[revPBE] In2NAs in P3m1, (11-20) surface, 3.9 Å film (remark: doubtful: it includes the strain energy of another functional's geometry): surface energy = 0.19 J/m²
[PBEsol] C38-type MnAlGe(100) slab, 3.8 Å film: surface energy = 1.62 J/m²
[PBE] HfSnO4 in P21/m, (010) surface, 6.9 Å film (remark: doubtful: it includes the strain energy of another functional's geometry): surface energy = 1.14 J/m²
[PBE] Al5P3As2(11-20) slab in R3m, 3.9 Å film (remark: doubtful: it includes the strain energy of another functional's geometry): surface energy = 0.66 J/m²
[r2SCAN] ThRhGa(10-10) slab in P-62m, 6.1 Å film: surface energy = 1.50 J/m²
[PBE] AlBAs2(11-20) slab in R3m, 3.7 Å film: surface energy = 0.41 J/m²
[r2SCAN] h-MgO(0001) slab in P6_3/mmc, 12.7 Å film (remark: doubtful: it includes the strain energy of another functional's geometry): surface energy = 1.02 J/m²; vs observed: MgO (Fm-3m): mean surface energy = 1 J/m² (298 K)
[PBE] ZnO(10-10) slab, 11.2 Å film (remark: doubtful: it includes the strain energy of another functional's geometry): surface energy = 0.91 J/m²
[PBEsol] ScInAlN3(11-20) slab in P3m1, 9.4 Å film: surface energy = 2.15 J/m²
[PBEsol] RbKS3(100) slab in Cmc2_1, 11.0 Å film: surface energy = 0.27 J/m²
[PBEsol] marcasite-type RuAs2 in Pnnm, (010) surface, 9.3 Å film: surface energy = 1.61 J/m²
[PBE+D3(BJ)] BaCu2As2 in I4/mmm, (101) surface, 11.8 Å film (remark: doubtful: it includes the strain energy of another functional's geometry): surface energy = 0.96 J/m²
[PBE+D3] AgCuZn2 in P4/mmm, (110) surface, 4.3 Å film (remark: doubtful: it includes the strain energy of another functional's geometry): surface energy = 1.50 J/m²
[r2SCAN] corundum-type Ga2O3(0001) slab, 9.0 Å film: surface energy = 1.27 J/m²
[r2SCAN] MnRhP4 in P2/m, (110) surface, 7.3 Å film (remark: doubtful): surface energy = 1.46 J/m²
[PBE] zinc-blende GaP in F-43m, (110) surface, 13.6 Å film: surface energy = 0.75 J/m²; vs observed: surface energy = 0.94 J/m² ((110) face, fracture energy, fracture experiments)
[PBEsol] jervisite (NaScSi2O6), (001) surface plane, 10.3 Å film: surface energy = 1.31 J/m²
[PW91] B2 FeRh(110) slab in Pm-3m, 6.3 Å film (remark: doubtful: it includes the strain energy of another functional's geometry): surface energy = 1.86 J/m²
[PET-MAD-S 1.6 (machine-learned potential)] In4AlPAs4(11-20) slab in R3m, 4.3 Å film: surface energy = 0.53 J/m²
[vdW-DF] NiHI(11-20) slab in P6_3/mmc, 6.6 Å film: surface energy = 0.29 J/m²
[AM05] NaMoSO in R3m, (11-20) surface, 6.1 Å film (remark: doubtful: it includes the strain energy of another functional's geometry): surface energy = 0.34 J/m²
[PBE] InAlN2 in Pna21, (100) surface, 5.8 Å film: surface energy = 1.44 J/m²
[r2SCAN] ZrSi2 in Fddd, (110) surface, 11.0 Å film: surface energy = 2.02 J/m²
[PET-OMat-S (machine-learned potential)] PtNi3Al4(100) slab in Cmmm, 8.7 Å film: surface energy = 2.02 J/m²
[PBE] MnPtAs(110) slab in F-43m, 6.3 Å film (remark: doubtful: it includes the strain energy of another functional's geometry): surface energy = 1.02 J/m²
[PET-OMAD-S (machine-learned potential)] γ-TiCu(100) slab, 4.6 Å film: surface energy = 2.32 J/m²
[PBEsol] RhNiAl2(110) slab in P4/mmm, 8.3 Å film: surface energy = 1.85 J/m²
[PBE] Be2YN2Br in P-6m2, (11-20) surface, 7.8 Å film (remark: doubtful: the cells may differ in a second way, such as a distortion that only some of them made, so their differences needn't come from the stated change): surface energy = -0.09 J/m²
[MACE-MPA-0 (machine-learned potential)] Ga2NP(100) slab in Pmn2_1, 3.5 Å film: surface energy = 0.37 J/m²
[PBE] B3P2Sb(11-20) slab in P3m1, 10.2 Å film: surface energy = 1.12 J/m²
[PBEsol] In2BSb3(100) slab in Imm2, 8.4 Å film: surface energy = 0.41 J/m²
[rev-vdW-DF2] Hf4NbC5(110) slab in I4/mmm, 6.9 Å film (remark: doubtful: it includes the strain energy of another functional's geometry): surface energy = 2.02 J/m²